Calculated properties

- Li2PbUCl8 in P-1: r²SCAN+U N_V (300 K) 2.4e+20 per cm³, separation of the two highest valence bands in the VBM spin channel 0.02 eV, E_VBM − E_VBM(opposite spin) 0.55 eV
- C14H16CuN6S2 in Cmc21: r²SCAN+rVV10 N_V (300 K) 6.7e+19 per cm³, separation of the two highest valence bands in the VBM spin channel 0.07 eV, E_VBM − E_VBM(opposite spin) 0.07 eV
- Co3La4O12Ru in P-1: r²SCAN+U N_V (300 K) 5.6e+19 per cm³, separation of the two highest valence bands in the VBM spin channel 0.11 eV, E_VBM − E_VBM(opposite spin) 0.05 eV
- BaF6Mn2 in P-31m: r²SCAN+U N_V (300 K) 7.6e+20 per cm³, separation of the two highest valence bands in the VBM spin channel 0.08 eV